Calculated properties

With r2SCAN, we obtain for Ag2BaSiTe4 (I222, orthorhombic) a lowest optical phonon at the zone centre (negative if imaginary) of 17.39 cm⁻¹.
With PBEsol, we obtain for NaO4OsRb (I-4, tetragonal) a lowest optical phonon at the zone centre (negative if imaginary) of 80.19 cm⁻¹, a mean electronic relative permittivity of 2.605 and a long-wavelength refractive index (mean over directions) of 1.614.
With SevenNet-0 (machine-learned potential), we obtain for CaCrF6 (R-3, rhombohedral) a lowest optical phonon at the zone centre (negative if imaginary) of 36.89 cm⁻¹.
With PBEsol, we obtain for HfWPt4 (Pmmm) a lowest optical phonon at the zone centre (negative if imaginary) of 75.63 cm⁻¹.
Calculations on rhombohedral Bi2Te3 (R-3m) (-3.6% uniaxial strain along [1-100], other dimensions held) with HSE06+D3 yield a lowest optical phonon at the zone centre (negative if imaginary) of 39.58 cm⁻¹.
Calculations on Ca3GaO (Pm-3m, cubic) ((001)-plane biaxial strain: +0.8%) with LDA (remark: doubtful) yield a lowest optical phonon at the zone centre (negative if imaginary) of 108.0 cm⁻¹.
With HSE06, we obtain for Ga2Al2As3Sb (Cmm2) (+3% uniaxial strain along [010], other dimensions held) a lowest optical phonon at the zone centre (negative if imaginary) of 75.62 cm⁻¹.
With PET-OMAD-S (machine-learned potential), we obtain for AlAs2Ga2P (Imm2, orthorhombic) a lowest optical phonon at the zone centre (negative if imaginary) of 67.59 cm⁻¹, a mean lattice thermal conductivity at 300 K of 23.43 W/(m K) and a mean lattice thermal conductivity at 300 K with a single isotope of each element of 23.77 W/(m K).
Calculations on MoAs (molybdenum monoarsenide) (P6_3/mmc, hexagonal) with HISS yield a lowest optical phonon at the zone centre (negative if imaginary) of 109.1 cm⁻¹.
Calculations on CGe8Si (Imm2, orthorhombic) (-3.6% (001) biaxial strain, out-of-plane dimension fixed) with PBEsol yield a lowest optical phonon at the zone centre (negative if imaginary) of 47.49 cm⁻¹.
Calculations on CuNb2Sb3 (P-4m2, tetragonal) (uniaxially strained by +1.5% along [001]) with HSE06 yield a lowest optical phonon at the zone centre (negative if imaginary) of 92.74 cm⁻¹.
With r2SCAN, we obtain for Al2PtRu (P4/mmm, tetragonal) a lowest optical phonon at the zone centre (negative if imaginary) of 137.5 cm⁻¹.